First-principles data

According to r²SCAN, MgCu4P2 [P42/mnm] has a second-order elastic constant C11 of 192 GPa, a second-order elastic constant C12 of 70.9 GPa, a second-order elastic constant C13 of 89.2 GPa, a second-order elastic constant C33 of 167 GPa, a second-order elastic constant C44 of 50.5 GPa and a second-order elastic constant C66 of 35.7 GPa.
According to r²SCAN, Sc5ZrZn4 [P4/mmm] has a second-order elastic constant C11 of 124 GPa, a second-order elastic constant C12 of 53.5 GPa, a second-order elastic constant C13 of 62.5 GPa, a second-order elastic constant C33 of 112 GPa, a second-order elastic constant C44 of 71.8 GPa and a second-order elastic constant C66 of 62.0 GPa.
According to r²SCAN, Sc2Co5InB2 [P4/mbm] has a second-order elastic constant C11 of 297 GPa, a second-order elastic constant C12 of 108 GPa, a second-order elastic constant C13 of 103 GPa, a second-order elastic constant C33 of 305 GPa, a second-order elastic constant C44 of 114 GPa and a second-order elastic constant C66 of 101 GPa.
According to r²SCAN+rVV10, barium thioaluminate [Cccm] has a second-order elastic constant C44 of 20.7 GPa, a second-order elastic constant C55 of 17.5 GPa and a second-order elastic constant C66 of 24.9 GPa.
At the r²SCAN level, InGa2F9 [P321] shows a second-order elastic constant C11 of 56.8 GPa, a second-order elastic constant C12 of -18.1 GPa, a second-order elastic constant C13 of 31.2 GPa, a second-order elastic constant C33 of 153 GPa, a second-order elastic constant C44 of 55.9 GPa and a second-order elastic constant C14 of -24.2 GPa.
According to r²SCAN+U, Ca2VF8 [C2/m] has a second-order elastic constant C44 of 26.3 GPa, a second-order elastic constant C55 of 55.4 GPa, a second-order elastic constant C66 of 13.8 GPa, a second-order elastic constant C15 of -4.3 GPa, a second-order elastic constant C25 of 14.2 GPa and a second-order elastic constant C35 of 2.8 GPa.
At the r²SCAN+U level, Ba2CuMn(P2O7)2 [P1] shows a second-order elastic constant C11 of 192 GPa, a second-order elastic constant C12 of 38.4 GPa, a second-order elastic constant C13 of 48.4 GPa, a second-order elastic constant C22 of 67.1 GPa, a second-order elastic constant C23 of 27.7 GPa and a second-order elastic constant C33 of 139 GPa.
According to r²SCAN+rVV10, C10H10CaO8S2 [P-1] has a second-order elastic constant C45 of 0.6 GPa, a second-order elastic constant C46 of -0.2 GPa and a second-order elastic constant C56 of -0.8 GPa.
At the r²SCAN+rVV10 level, antifluorite sodium selenide shows a second-order elastic constant C11 of 49.2 GPa, a second-order elastic constant C12 of 16.3 GPa and a second-order elastic constant C44 of 17.0 GPa.
At the r²SCAN+rVV10 level, TlHg5Cl11 [C2/m] shows a second-order elastic constant C11 of 28.4 GPa, a second-order elastic constant C12 of 12.4 GPa, a second-order elastic constant C13 of 14.0 GPa, a second-order elastic constant C22 of 28.4 GPa, a second-order elastic constant C23 of 9.5 GPa and a second-order elastic constant C33 of 40.9 GPa.
According to r²SCAN, Sr2Cu3InGe4 [P-4m2] has a second-order elastic constant C11 of 117 GPa, a second-order elastic constant C12 of 37.6 GPa, a second-order elastic constant C13 of 58.3 GPa, a second-order elastic constant C33 of 118 GPa, a second-order elastic constant C44 of 45.2 GPa and a second-order elastic constant C66 of 37.8 GPa.
According to r²SCAN, Zr3Co2PdAl3 [P-62m] has a second-order elastic constant C11 of 223 GPa, a second-order elastic constant C12 of 78.3 GPa, a second-order elastic constant C13 of 123 GPa, a second-order elastic constant C33 of 166 GPa and a second-order elastic constant C44 of 99.1 GPa.
According to r²SCAN, NbFe4Al3 [P4/mmm] has a second-order elastic constant C11 of 282 GPa, a second-order elastic constant C12 of 18.9 GPa, a second-order elastic constant C13 of 93.6 GPa, a second-order elastic constant C33 of 226 GPa, a second-order elastic constant C44 of 105 GPa and a second-order elastic constant C66 of 18.6 GPa.
At the r²SCAN+rVV10 level, Rb2AgBr3 [Pnma] shows a second-order elastic constant C44 of 8.4 GPa, a second-order elastic constant C55 of 8.2 GPa and a second-order elastic constant C66 of 11.2 GPa.
At the r²SCAN+rVV10 level, C10H16N2S2 [C2/c] shows a second-order elastic constant C44 of 5.3 GPa, a second-order elastic constant C55 of 9.2 GPa, a second-order elastic constant C66 of 6.6 GPa, a second-order elastic constant C15 of 0.6 GPa, a second-order elastic constant C25 of 3.9 GPa and a second-order elastic constant C35 of -0.9 GPa.
At the r²SCAN+rVV10 level, C10H9BrCuNS [P-1] shows a second-order elastic constant C24 of 4.7 GPa, a second-order elastic constant C25 of 1.3 GPa, a second-order elastic constant C26 of 0.7 GPa, a second-order elastic constant C34 of 6.0 GPa, a second-order elastic constant C35 of 2.9 GPa and a second-order elastic constant C36 of 0.9 GPa.
According to r²SCAN, Fe2Pd8Sb [C2/m] has a second-order elastic constant C46 of 2.2 GPa.
According to r²SCAN+rVV10, C4H12N2NiO6S2 [P21/c] has a second-order elastic constant C11 of 49.8 GPa, a second-order elastic constant C12 of 14.6 GPa, a second-order elastic constant C13 of 13.3 GPa, a second-order elastic constant C22 of 28.1 GPa, a second-order elastic constant C23 of 21.1 GPa and a second-order elastic constant C33 of 45.0 GPa.
According to r²SCAN+rVV10, alpha-molybdenum trioxide [Pnma] has a second-order elastic constant C11 of 43.5 GPa, a second-order elastic constant C12 of 39.3 GPa, a second-order elastic constant C13 of 24.1 GPa, a second-order elastic constant C22 of 282 GPa, a second-order elastic constant C23 of 53.7 GPa and a second-order elastic constant C33 of 164 GPa.
According to r²SCAN+rVV10, C14H9IN2 [P-1] has a second-order elastic constant C11 of 13.4 GPa, a second-order elastic constant C12 of 9.8 GPa, a second-order elastic constant C13 of 8.7 GPa, a second-order elastic constant C22 of 21.4 GPa, a second-order elastic constant C23 of 13.2 GPa and a second-order elastic constant C33 of 24.0 GPa.
According to r²SCAN+rVV10, Ni(IO3)2·2H2O [Pbca] has a second-order elastic constant C11 of 35.3 GPa, a second-order elastic constant C12 of 21.3 GPa, a second-order elastic constant C13 of 17.3 GPa, a second-order elastic constant C22 of 55.5 GPa, a second-order elastic constant C23 of 22.2 GPa and a second-order elastic constant C33 of 54.3 GPa.
At the r²SCAN+U level, YMo16O44 [P1] shows a second-order elastic constant C44 of 20.3 GPa, a second-order elastic constant C55 of 19.2 GPa, a second-order elastic constant C66 of 35.5 GPa, a second-order elastic constant C14 of 3.2 GPa, a second-order elastic constant C15 of 1.7 GPa and a second-order elastic constant C16 of 0.8 GPa.
According to r²SCAN+U, Ba2Ni3F10 [C2/m] has a second-order elastic constant C46 of 2.9 GPa.
According to r²SCAN, Ca2Zn3Ga [Cm] has a second-order elastic constant C46 of 7.2 GPa.